Calculated properties

PET-OMAD-S (machine-learned potential) gives a neutral Be vacancy (12-fold site) in Be12Ti in C2/m (26-atom cell, Be-rich) a ΔEf of 1.55 eV. LDA predicts that V_{As}^0 (site 1 of 6) in rhombohedral Ga5Al2PAs6 in R3m (42-atom cell, chemical potentials of the pure elements) has a ΔEf of 3.28 eV. LDA predicts that V_{O}^0 in tetragonal MgZnO2 in P-4m2 (32-atom cell, chemical potentials of the pure elements) (remark: doubtful) has a ΔEf of 5.36 eV. PBE gives Te_{i}^0 in tetragonal zinc telluride (ZnTe) in I-4m2 (+1.2% biaxial (001) strain, 32-atom supercell, Te-rich conditions) a ΔEf of 2.29 eV. PET-OMat-S (machine-learned potential) gives V_{C}^0 in rhombohedral Ga13C2 in R-3m (supercell size: 30 atoms, chemical potential limit: Ga-rich) a ΔEf of 0.93 eV. PBEsol predicts that O_{i}^0 in spinel magnesium gallate (28-atom cell, chemical potentials of the pure elements) has a ΔEf of 2.08 eV. r2SCAN gives V_{Pt}^0 (next to 4 Ge, 4 Ni and 2 Si) in monoclinic Pt2Ni2SiGe3 in Pm (32-atom cell, chemical potentials of the pure elements) a ΔEf of 1.78 eV. MACE-MPA-0 (machine-learned potential) gives V_{Si}^0 (site 5 of 10) in triclinic SnPbSi10Ge12 in P1 (24-atom cell, chemical potentials of the pure elements) a ΔEf of 1.49 eV. PBE gives As_{P}^0 in trigonal In4PAs3 in P3m1 (32-atom cell, chemical potentials of the pure elements) a ΔEf of -0.05 eV. PBE predicts that V_{Al}^0 (site 1 of 3) in trigonal InAlN2 in P3m1 (36-atom cell, chemical potentials of the pure elements) (remark: doubtful: it includes the strain energy of another functional's geometry) has a ΔEf of 7.62 eV. SCAN predicts that Zr_{Hf}^0 in tetragonal HZO (HfZrO4) in P-4m2 (24-atom cell, chemical potentials of the pure elements) (remark: doubtful: it includes the strain energy of another functional's geometry) has a ΔEf of 0.10 eV. PET-OMAD-S (machine-learned potential) gives V_{Sb}^0 in marcasite-type ruthenium diantimonide (supercell size: 24 atoms, chemical potential limit: Sb-rich) a ΔEf of 3.23 eV. PBEsol predicts that a neutral As vacancy (next to 1 Al and 3 Ga) in GaAl2PAs2 in P3m1 (24-atom cell, from the pure elements) has a ΔEf of 3.09 eV. PBEsol predicts that V_{Pb}^0 in monoclinic lead molybdate (PbMoO4) in C2/c (24-atom cell, chemical potentials of the pure elements) has a ΔEf of 5.16 eV. PBE+D3 gives V_{F}^0 in fluorite cadmium fluoride in Fm-3m (supercell size: 24 atoms, chemical potential limit: Cd-rich) (remark: doubtful) a ΔEf of 0.68 eV. PBEsol gives a neutral Ti vacancy (site 1 of 2) in HfTi2WSi8 in Pm (24-atom cell, from the pure elements) (remark: doubtful: it includes the strain energy of another functional's geometry) a ΔEf of 2.07 eV. PBE gives V_{Mg}^0 (site 4 of 4) in rhombohedral Mg7SeTe6 in R-3m (42-atom cell, chemical potentials of the pure elements) (remark: doubtful) a ΔEf of 2.59 eV. MACE-MPA-0 (machine-learned potential) predicts that V_{O}^0 (next to 2 Hf and 1 Ti) in orthorhombic hafnium titanate (HfTiO4) in P21212 (24-atom cell, chemical potentials of the pure elements) has a ΔEf of 5.61 eV. PBEsol gives V_{Li}^0 (11-fold site) in hexagonal lithium bismuthide (Li3Bi) in P63/mmc (supercell size: 24 atoms, chemical potential limit: Li-rich) a ΔEf of 1.44 eV. r2SCAN gives a neutral O vacancy (next to 1 Si) in HfZrSiGeO8 in I-4m2 (36-atom cell, from the pure elements) (remark: doubtful: it includes the strain energy of another functional's geometry) a ΔEf of 6.10 eV. vdW-DF-cx gives V_{In}^0 (next to 4 As) in orthorhombic In3GaPAs3 in Pmm2 (32-atom cell, chemical potentials of the pure elements) (remark: doubtful: it includes the strain energy of another functional's geometry) a ΔEf of 2.62 eV. PBE predicts that a neutral Cl vacancy in CsCl in Cmmm (under -3% of biaxial strain in the (110) plane, 32-atom cell, Cl-rich) (remark: doubtful: it includes the strain energy of another functional's geometry) has a ΔEf of 4.29 eV. MACE-MPA-0 (machine-learned potential) gives V_{Ta}^0 in monoclinic TaNbO5 in Cm (28-atom cell, chemical potentials of the pure elements) a ΔEf of 13.05 eV. vdW-DF-cx predicts that a neutral Se-on-S antisite (next to 3 V) in WVS2Se2 in P3m1 (24-atom cell, from the pure elements) (remark: doubtful: it includes the strain energy of another functional's geometry) has a ΔEf of 0.56 eV. PBE+D3(BJ) predicts that a neutral Ga-on-Al antisite (site 2 of 4) in GaAlN2 in Pm (32-atom cell, from the pure elements) (remark: doubtful: it includes the strain energy of another functional's geometry) has a ΔEf of 1.99 eV. PET-OMat-S (machine-learned potential) gives a neutral Al vacancy (site 4 of 6) in Al3AsSb2 in P3m1 (36-atom cell, from the pure elements) a ΔEf of 2.17 eV. PBE+D3(BJ) predicts that H_{i}^0 in trigonal In3GaSe3S in P3m1 (32-atom cell, chemical potentials of the pure elements) (remark: doubtful) has a ΔEf of 1.16 eV. PBE predicts that V_{Ag}^0 in chalcopyrite silver aluminum selenide (32-atom cell, chemical potentials of the pure elements) has a ΔEf of 0.87 eV. PBEsol predicts that Ti_{Zn}^0 in B2 TiZn (supercell size: 32 atoms, chemical potential limit: Zn-rich) has a ΔEf of 1.29 eV. PBE predicts that C_{i}^0 in hexagonal TaSiC2 in P63mc (32-atom cell, chemical potentials of the pure elements) has a ΔEf of 1.90 eV. PBE predicts that V_{Hf}^0 in anatase hafnium oxide in I41/amd (supercell size: 30 atoms, chemical potential limit: Hf-rich) (remark: doubtful: it includes the strain energy of another functional's geometry) has a ΔEf of 17.85 eV. Measurements on Cu (Fm-3m) find a vacancy formation energy of 1.28 eV (best value from quenching and positron annihilation). PBEsol predicts that V_{Cu}^0 in fcc copper (27-atom cell, chemical potentials of the pure elements) has a ΔEf of 1.14 eV.